Calculated properties

r²SCAN, static, by perturbation theory run on orthorhombic Zn(C2H5N5)(CO3) (Pna2_1, no. 33) finished: static Kurtz–Perry effective NLO coefficient d_KP = 0.612 pm/V, static SHG d_max (parallel polarizations) = 0.91 pm/V